DFT (PBEsol) gives the (102) surface of Sr2NbO4 [No. 139] an E_vac − EF of 2.80 eV. r2SCAN meta-GGA predicts that the (30-31) surface of CaZn5 [P6/mmm] has an E_vac − EF of 3.71 eV. r2SCAN meta-GGA predicts that the (10-1) surface of Bi6OsO12 [No. 2] has an E_vac − EF of 3.89 eV. r2SCAN meta-GGA predicts that the (10-10) surface of TaZn2 [No. 194] has an E_vac − EF of 4.49 eV. r2SCAN+rVV10 gives the (11-3) surface of Ta3Ni7 [No. 12] (NSP calculation) an E_vac − EF of 4.91 eV. r2SCAN+rVV10 predicts that the (11-20) surface of GaSn2Bi [R3m] has an E_vac − EF of 4.34 eV. r2SCAN meta-GGA gives the (110) surface of body-centered cubic Ta an E_vac − EF of 4.84 eV. Experiment gives it a work function of 4.8 eV (bcc, single crystal, (110) face, thermionic emission). r2SCAN meta-GGA gives the (102) surface of MnCo2Ga4 [No. 123] an E_vac − EF of 4.55 eV. r2SCAN meta-GGA predicts that the (310) surface of Sc4Co4Ge7 [No. 139] has an E_vac − EF of 3.73 eV. r2SCAN meta-GGA gives the (112) surface of Pt2MnAl [No. 139] an E_vac − EF of 4.80 eV. r2SCAN meta-GGA predicts that the (130) surface of Ti3ZnO [Cmcm] has an E_vac − EF of 3.86 eV. r2SCAN meta-GGA predicts that the (111) surface of Mn3Pt5 [No. 65] has an E_vac − EF of 4.60 eV.